Calculated properties

hybrid DFT (HSE06) gives Mg2Zn2Al(100) surface (space group P4/mbm, No. 127) (16.5 Å film) a work function of 3.66 eV.

HISS+SOC predicts that In2Au2Sn(010) surface (space group P2_1/m, No. 11) (9.4 Å film) has a work function of 4.53 eV.

DFT (r2SCAN) predicts that the (100) surface of LaRhSb2 (space group P4/nmm) (13.1 Å film) has a work function of 3.67 eV.

DFT-PBEsol predicts that a two-dimensional (2D) nanosheet of VPdTe4 (space group Cm, No. 8) (2 layers) (remark: doubtful) has a work function of 4.58 eV.

DFT (r2SCAN) gives Pt3Ni5(11-20) surface (space group R3m, No. 160) (4.0 Å film) a work function of 4.70 eV.

DFT (LDA) gives B2 BeCu(110) surface (20.7 Å film) a work function of 5.31 eV.

DFT-PBEsol gives the (100) surface of MgIrGe (space group P4/nmm) (12.2 Å film) (remark: doubtful: the k-mesh, or the interpolation on it, may be too coarse) a work function of 4.33 eV.

optB88-vdW predicts that YRu2GeSi(100) surface (space group I4mm, No. 107) (6.2 Å film) has a work function of 4.56 eV.

v2-sregTM gives the (110) surface of Ba2IrO6 (space group Fm-3m) (8.6 Å film) a work function of 5.31 eV.

r²SCAN+SOC predicts that LaAu6(001) surface (space group C2/c, No. 15) (8.9 Å film) has a work function of 4.82 eV.

vdW-DF-cx gives the (010) surface of TiAu2Zn2 (space group Cmcm) (8.6 Å film) a work function of 3.74 eV.

DFT-PBEsol gives a (100) film of SrZn2As2 (about 8 Å thick (on the ordered crystal's own axes), with Bi for the outermost As) a work function of 3.67 eV.